1. SiHI2 adsorbed on Si-terminated Mo3Si(110) with 11.8 × 10¹⁴ atoms/cm² of predeposited Si, slab cell with a surface area of 1.35 nm²: RPBE//rev-vdW-DF2 (remark: the same calculation in rev-vdW-DF2 missed its lab check on clean surfaces) ΔEf (vs. HI(g), SiH4(g), H2(g)) -1.45 eV
2. CH3NC(CH3)NCH surface species on a NiAl(100) slab with aluminum termination: rev-vdW-DF2 (remark: this method missed its lab check) ΔEf (vs. CH4(g), NH3(g), H2(g)) 2.89 eV
3. Cu(CH3NC(CH3)NCH2) adsorbed on Al/Cu-terminated η2-CuAl(001) (axes b < c < a): r²SCAN+rVV10//rev-vdW-DF2 (remark: the same calculation in rev-vdW-DF2 missed its lab check) E_form using solid Cu and CH4, NH3 and H2 gases as references 3.85 eV
4. interstitial H near the interface of Hf0.5Zr0.5O2/SiO2 on Si(001), 0.7 Å into the amorphous SiO2 from interface 2, the first interface of SiO2 with Hf0.5Zr0.5O2, bonded to 1 O at charge +1, bonded to 1 Hf + 1 Zr at charge -1, Fermi level at the VBM of Si, against H2 molecules: HISS (remark: one site in one model; not checked against measurements) E^f (q = +1) -0.46 eV
5. SiCl3* on Si-precovered Ni-terminated δ-Ni2Si(100) (cell axes ordered b < a < c, 13.4 Si per nm²), slab cell with a surface area of 1.05 nm²: r²SCAN+rVV10//rev-vdW-DF2 (remark: the same calculation in rev-vdW-DF2 missed its lab check on clean surfaces; the surface itself rearranges) ΔEf (vs. HCl(g), SiH4(g), H2(g)) -3.85 eV, weakening of adsorption relative to the clean surface (positive if weaker) 0.38 eV
6. interstitial H in amorphous In-Ta oxide (In:Ta = 5:1), mean over 6 sites with 3 In around the hydroxyl's O, Fermi level at the conduction band minimum, against ½H2: HSE06 (remark: a learned potential made the glass; not checked against measurements; single trapped electrons weren't searched, and may be lower in hybrids) defect formation energy E^f[X^q] for q = +1 -0.62 eV
7. O_i in a-In-Ga-Zn-O (In:Ga:Zn = 4:1:1), at a site where it rests at charge 0 as a peroxide ion, with O bonded to Ga at 2.00 Å, In at 2.26 Å, Zn at 2.30 Å, and O bonded to Zn at 1.99 Å, Ga at 2.03 Å, In at 2.28 Å, Fermi level at the conduction band minimum, against ½O2: DD-PBE0 (remark: a learned potential made the glass; not checked against measurements, and a related check on crystals missed; one site in one model; includes a lasting rearrangement of the glass) defect formation energy E^f[X^q] for q = 0 1.19 eV, defect formation energy E^f[X^q] for q = -2 -1.56 eV
8. In_Hf defect near the interface between amorphous HfO2 and the amorphous InGaZn4O7 beneath it, 2.0 Å into amorphous HfO2 from interface 2, site bonded to 8 O, EF at the VBM of amorphous InGaZn4O7, vs tetragonal In and hcp Hf: HSE06 (remark: one site in one model; includes a wider rearrangement of the stack; not converged with the cell's size; a hybrid's energy for a metal is a doubtful reference; not checked against measurements) E^f (q = 0) 7.57 eV